Calculated properties

With the learned potential PET-OMATPES, at its own relaxed structure and not DFT's, we obtain for monoclinic TaNiNa4O6 (C2) a mean atomic volume of the MLFF-optimized structure of 11.06 Å^3/atom, a MLFF-predicted E_form after MLFF relaxation of -2.098 eV/atom and a ML-potential decomposition energy (negative if stable, all structures relaxed with the same potential) of 52 meV atom⁻¹.

With the learned potential PET-MAD, at its own relaxed structure and not DFT's, we obtain for rhombohedral Al8Pt7 (R-3) a mean atomic volume of the MLFF-optimized structure of 16.24 Å^3/atom, a MLFF-predicted E_form after MLFF relaxation of -0.976 eV/atom and a ML-potential decomposition energy (negative if stable, all structures relaxed with the same potential) of 120 meV atom⁻¹.

With the learned potential PET-MAD, at its own relaxed structure and not DFT's, we obtain for orthorhombic Ta2Sc2B5C (Cmcm) a mean atomic volume of the MLFF-optimized structure of 10.52 Å^3/atom, a MLFF-predicted E_form after MLFF relaxation of -0.834 eV/atom and a ML-potential decomposition energy (negative if stable, all structures relaxed with the same potential) of 80 meV atom⁻¹.

Calculations on rhombohedral Co8Mn9Ce2 (R-3m) with the learned potential PET-OMATPES, at its own relaxed structure and not DFT's yield a mean atomic volume of the MLFF-optimized structure of 13.87 Å^3/atom, a MLFF-predicted E_form after MLFF relaxation of -0.070 eV/atom and a ML-potential decomposition energy (negative if stable, all structures relaxed with the same potential) of 111 meV atom⁻¹.

Calculations on hexagonal CoPaGeH2 (P-6m2) with the learned potential PET-OMATPES, at its own relaxed structure and not DFT's yield a mean atomic volume of the MLFF-optimized structure of 11.50 Å^3/atom, a MLFF-predicted E_form after MLFF relaxation of -0.527 eV/atom and a ML-potential decomposition energy (negative if stable, all structures relaxed with the same potential) of -85 meV atom⁻¹.

Calculations on orthorhombic RhScF8 (Cccm) with the learned potential PET-MAD, at its own relaxed structure and not DFT's yield a mean atomic volume of the MLFF-optimized structure of 13.09 Å^3/atom, a MLFF-predicted E_form after MLFF relaxation of -2.524 eV/atom and a ML-potential decomposition energy (negative if stable, all structures relaxed with the same potential) of 57 meV atom⁻¹.

Calculations on rhombohedral Bi3RhLi2 (R-3c) with the learned potential PET-MAD, at its own relaxed structure and not DFT's yield a mean atomic volume of the MLFF-optimized structure of 21.59 Å^3/atom, a MLFF-predicted E_form after MLFF relaxation of -0.250 eV/atom and a ML-potential decomposition energy (negative if stable, all structures relaxed with the same potential) of 150 meV atom⁻¹.

With the learned potential PET-MAD, at its own relaxed structure and not DFT's, we obtain for tetragonal hafnium diarsenide (P4/nmm) a mean atomic volume of the MLFF-optimized structure of 18.94 Å^3/atom, a MLFF-predicted E_form after MLFF relaxation of -0.826 eV/atom and a ML-potential decomposition energy (negative if stable, all structures relaxed with the same potential) of -23 meV atom⁻¹.